formula  system  theory  remark  result
amorphous Y2Si2O7  reaction Y-O + HF → Y-F + H-O of one molecule with one Y-O bond, at one 2.44 Å bond picked as typical, with the attacked Y bonded to 7 O, and the leaving O to 1 Si and 2 Y at angles of 102° and 136° to the bond  r2SCAN+rVV10  a learned potential made the glass; other bonds change too; the molecule falls apart with no barrier  ZPE-corrected minus uncorrected reaction energy (both measured from the free gas and the empty glass) 0.11 eV
Si3N4 (amorphous)  reaction Si-N + HCl → Si-Cl + H-N of one molecule with one Si-N bond, attack at Si 4-fold coordinated by N, leaving N 3-fold coordinated by Si at 113° and 121° to the reacting bond, one 1.66 Å bond chosen for low product energy  r2SCAN+rVV10  a learned potential made the glass; other bonds change too; the molecule splits at another bond first; the attacked bond doesn't fully break  ZPE-corrected minus uncorrected reaction energy (both measured from the free gas and the empty glass) 0.18 eV
otherwise H-covered Si(001) with a (2×1) reconstruction  reaction SnH3* + H* → SnH2* + H2(g) (elimination from an adsorbed fragment; the group's H leaves with the other site's H) at neighbouring atoms of two dimers in one row (Ge-SnH3 and Ge-H), cell cross-section 2.36 nm² parallel to the surface  r2SCAN+rVV10  the path's product lies well above the lowest  zero-point energy correction to the reaction energy to the separated products -0.14 eV
otherwise H-terminated Ge(110)  reaction SiH2(g) → SiH2* (addition to dangling bonds; the Si atom bridges the two sites) at two bonded surface atoms (bare Ge and bare Ge), cell cross-section 1.36 nm² parallel to the surface  r2SCAN+rVV10  a structure isn't fully relaxed  ZPE contribution to the overall reaction energy, from the separated reactants to the product 0.16 eV
clean strained-Si (001) surface (2×1, −3.0% in-plane strain)  reaction Si2H6(g) → SiH3* + SiH3* (dissociative adsorption; the two halves go to facing atoms of two dimer rows) at whichever two nearby dimer atoms give the lowest path (bare Si and bare Si), cell cross-section 2.22 nm² parallel to the surface  r2SCAN+rVV10  a state with two lone dangling bonds may have a lower, spin-polarized form  ZPE contribution to the overall reaction energy, from the separated reactants to the product 0.06 eV
amorphous SiO2 with 4.1 Si-CH3 per nm²  etch step (*O)2Si(CH3)2 + HF(g) → (*O)2SiF(CH3) + CH4(g) (HF replacing CH3), at the Si that starts bonded to O at 1.64, O at 1.65, C at 1.84 and C at 1.85 Å, whose 1.84 Å bond breaks, 1.45 nm² cell  r2SCAN+rVV10  may include the release of crowding strain; one patch of a glass that a learned potential made; one site of one small amorphous model  vibrational zero-point energy of the separated products relative to that of the separated reactants 0.01 eV
otherwise hydrogen-terminated GaN(0001) 2×2 surface with nitrogen adatoms  reaction CH3* + H* → CH4(g) (recombinative desorption) at an adatom and the nearest rest atom (N-CH3 and Ga-H), cell cross-section 1.05 nm² parallel to the surface  r2SCAN+rVV10  -  zero-point energy correction to the reaction energy to the separated products -0.04 eV
uncovered Mo(110) surface  etch step XeF2(g) → F (on 2 Mo) + XeF (on 2 Mo) (XeF2 breaking its Xe-F bond), simulation cell with a 1.12 nm² cross-section parallel to the surface  r2SCAN+rVV10  -  ZPE(product) − ZPE(separated reactants) -0.01 eV
Nb(110) with a terrace F coverage of 3.3 nm⁻²  etch step *NbF3 + *F → NbF4(g) (the Nb is an adatom, and takes F from the terrace), simulation cell with a 1.23 nm² cross-section parallel to the surface  r2SCAN+rVV10  the initial surface has a lower form; the open-shell product is less sure  zero-point correction to the reaction energy to the separated products -0.03 eV
clean germanium-terminated silicon (001) surface, 2×1  reaction As (second layer) + Ge (top layer) → As (top layer) + Ge (second layer) (direct exchange between the top two layers; the two bonded atoms swap places directly, with no adatom or vacancy to help), cell cross-section 2.36 nm² parallel to the surface  r2SCAN+rVV10  -  ZPE correction to the reaction energy 0.01 eV
bare SrO-terminated tetragonal SrTiO3(001)  etch step CHF3(g) → CHF2 (on 1 O and 2 Sr) + F (on 4 Sr and 1 Ti) (CHF3 breaking its C-F bond), simulation cell with a 1.21 nm² cross-section parallel to the surface  r2SCAN+rVV10  -  ZPE(product) − ZPE(separated reactants) -0.02 eV
fluorinated β-Ga2O3(010), with 2.9 terminal F and 8.7 bridging F per nm²  etch step *GaF3 + HCl(g) → *GaF3-Cl + H (on 1 O) (HCl splitting its H-Cl bond), 1.37 nm² cell  r2SCAN+rVV10  other bonds change too; the product isn't quite the equation's; the surface is metastable, as it has a lower form  ZPE(product) − ZPE(separated reactants) 0.17 eV
Al(111) with a terrace H coverage of 8.2 nm⁻²  etch step *AlH + *H → AlH2(g) (the Al is an adatom, and takes H from the terrace), simulation cell with a 1.10 nm² cross-section parallel to the surface  r2SCAN+rVV10  the open-shell product is less sure  zero-point correction to the reaction energy to the separated products -0.10 eV
bare Pt(111)  reaction SiMe3* → SiMe2* + Me* (further dissociation; following SiMe3(NMe2) → SiMe3* + NMe2*; the grafted Si is bonded to one Pt of the surface), 1.07 nm² cell  r2SCAN+rVV10  its electronic state is in doubt; the initial surface has a lower form  ZPE correction to the reaction energy 0.00 eV
uncovered W(110) surface  etch step ClF3(g) → Cl (on 3 W) + F (on 1 W) + 2 F (each on 2 W) (ClF3 breaking its Cl-F bond), simulation cell with a 1.13 nm² cross-section parallel to the surface  r2SCAN+rVV10  -  ZPE(product) − ZPE(separated reactants) 0.00 eV
HfSiO4 (amorphous)  reaction Hf-O + H2 → Hf-H + H-O of one molecule with one Hf-O bond, at one representative 2.07 Å Hf–O bond, attacked Hf coordinated by 6 O, leaving O by 1 Si and 2 Hf at 100° and 141° to that bond  r2SCAN+rVV10  a learned potential made the glass; other bonds change too; the attacked bond doesn't fully break  ZPE-corrected minus uncorrected reaction energy (both measured from the free gas and the empty glass) 0.27 eV
ZrO2 (amorphous)  reaction Zr-O + HCl → Zr-Cl + H-O of one molecule with one Zr-O bond, attack at Zr 6-fold coordinated by O, leaving O 2-fold coordinated by Zr with a 150° bond angle, one 1.94 Å bond chosen for low TS and product energies  r2SCAN+rVV10  a learned potential made the glass; other bonds change too; the molecule falls apart with no barrier; includes a lasting rearrangement of the glass  ZPE-corrected minus uncorrected reaction energy (both measured from the free gas and the empty glass) 0.17 eV
fluorinated α-Al2O3(0001), θ(F) = 15.3 nm⁻²  ligand transfer F* + AlCl(CH3)2 → Cl* + AlF(CH3)2, which hands Cl to a top Al atom (originally bonded to 3 O and 3 F), simulation cell with a 1.37 nm² cross-section parallel to the surface  r2SCAN+rVV10  a surface atom is also pulled from its site; the product has a lower form  difference in zero-point vibrational energy between the separated products and the separated reactants -0.03 eV
uncovered Ir(111) surface  etch step Cl2(g) → Cl (on 1 Ir) + Cl (on 3 Ir) (Cl2 breaking its Cl-Cl bond), simulation cell with a 1.02 nm² cross-section parallel to the surface  r2SCAN+rVV10  -  ZPE(product) − ZPE(separated reactants) 0.02 eV
otherwise hydrogen-covered (0001) face of 4H-SiC with bilayer steps  reaction SiHCl(g) → SiHCl* (addition to dangling bonds; the Si atom bridges the two sites) at an atom of a step's edge and a top atom bonded to it (bare C and bare Si), cell cross-section 2.62 nm² parallel to the surface  r2SCAN+rVV10  -  ZPE contribution to the overall reaction energy, from the separated reactants to the product 0.12 eV
Ge(001)-(2×1):H (H-capped apart from the reacting sites, first atom dimer-bonded to one P)  reaction Cl* + H* → HCl(g) (recombinative desorption) at neighbouring atoms of two dimers in one row (Ge-Cl and Ge-H), no H on P, 2.56 nm² surface cell  r2SCAN+rVV10  -  zero-point energy correction to the reaction energy to the separated products -0.06 eV
a-SiBCN (8 at.% H, Si28B24N54C8H10 supercell)  reaction B-N + NH3 → B-NH2 + H-N of one molecule with one B-N bond, B bonded to 2 N and 1 C is attacked and N bonded to 2 B and 1 Si leaves, its back bonds at 102° and 112° to the one 1.48 Å bond chosen for a low TS  r2SCAN+rVV10  the glass is a bond-switching model; other bonds change too; this glass's gap and easiest reactions may be those of defects; the molecule falls apart with next to no barrier  ZPE-corrected minus uncorrected reaction energy (both measured from the free gas and the empty glass) 0.13 eV
monolayer MoS2, with one top S in 16 missing  etch step SOCl2(g) → Cl (on 3 Mo) + SOCl (near the surface, with no covalent bond to it) (SOCl2 breaking its S-Cl bond), computational cell spanning 1.40 nm² in the surface plane  r2SCAN+rVV10  the path was followed in a higher electronic state  ZPE(product) − ZPE(separated reactants) -0.01 eV
Ru(0001) with a terrace F coverage of 4.0 nm⁻²  etch step *RuF + *F → RuF2(g) (the Ru is an adatom, and takes F from the terrace), simulation cell with a 1.01 nm² cross-section parallel to the surface  r2SCAN+rVV10  the open-shell product is less sure  zero-point correction to the reaction energy to the separated products -0.03 eV
LaAlO3 (amorphous)  reaction La-O + H2O → La-OH + H-O of one molecule with one La-O bond, one 2.22 Å bond screened for low saddle-point and product energies, nearest neighbours 6 O for the attacked La and 3 La for the leaving O, whose remaining bonds lie 118° and 127° from this one  r2SCAN+rVV10  a learned potential made the glass; other bonds change too; the molecule falls apart with no barrier; the attacked bond doesn't fully break  ZPE-corrected minus uncorrected reaction energy (both measured from the free gas and the empty glass) 0.11 eV
hydroxylated (0001) surface of hexagonal La2O3 with 10.0 OH groups per nm²  reaction O-H* + MoO2Cl2 → O-MoO2Cl* + HCl (first ligand exchange), cell cross-section 1.20 nm² parallel to the surface  r2SCAN+rVV10  -  zero-point vibrational contribution to the energy of reaction, from isolated reactants to isolated products -0.12 eV
(010) facet of YF3  ligand transfer F* + Hhfac → hfac* + HF, which hands hfac to a top Y atom (originally bonded to 8 F), simulation cell with a 1.66 nm² cross-section parallel to the surface  r2SCAN+rVV10  the product has a lower form  difference in zero-point vibrational energy between the separated products and the separated reactants -0.09 eV
Zn2SiO4 (amorphous)  reaction Si-O + HF → Si-F + H-O of one molecule with one Si-O bond, for a representative 1.65 Å bond between the Si under attack (bound to 4 O) and the leaving-group O (bound to 1 Si and 2 Zn, at 117° and 134° to the bond)  r2SCAN+rVV10  a learned potential made the glass; other bonds change too  ZPE-corrected minus uncorrected reaction energy (both measured from the free gas and the empty glass) 0.13 eV
amorphous MgSiO3  reaction Si-O + HF → Si-F + H-O of one molecule with one Si-O bond, at one 1.7 Å bond picked as typical, with the attacked Si bonded to 4 O, and the leaving O to 2 Si and 1 Mg at angles of 110° and 111° to the bond  r2SCAN+rVV10  a learned potential made the glass; other bonds change too; the search may have missed a lower form  ZPE-corrected minus uncorrected reaction energy (both measured from the free gas and the empty glass) 0.11 eV
Y2O3 (amorphous)  reaction Y-O + HF → Y-F + H-O of one molecule with one Y-O bond, for one 2.21 Å Y–O linkage taken as typical, its attacked Y having 6 bonds to O and its outgoing O bridging 4 Y at 94°, 106° and 132° to the linkage  r2SCAN+rVV10  a learned potential made the glass; other bonds change too; the molecule falls apart with no barrier; the attacked bond doesn't fully break  ZPE-corrected minus uncorrected reaction energy (both measured from the free gas and the empty glass) 0.10 eV
GaF3(01-12) surface at its five-coordinated site  ligand transfer F* + AlCl(CH3)2 → Cl* + AlF(CH3)2, which hands Cl to a top Ga atom (originally bonded to 5 F), simulation cell with a 2.01 nm² cross-section parallel to the surface  r2SCAN+rVV10  the ligand ends on another atom  difference in zero-point vibrational energy between the separated products and the separated reactants 0.00 eV
HfO2 (amorphous)  reaction Hf-O + HBr → Hf-Br + H-O of one molecule with one Hf-O bond, for one 2.21 Å Hf–O linkage taken as typical, its attacked Hf having 6 bonds to O and its outgoing O bridging 4 Hf at 92°, 97° and 121° to the linkage  r2SCAN+rVV10  a learned potential made the glass; other bonds change too; the molecule falls apart with no barrier; includes a lasting rearrangement of the glass  ZPE-corrected minus uncorrected reaction energy (both measured from the free gas and the empty glass) 0.19 eV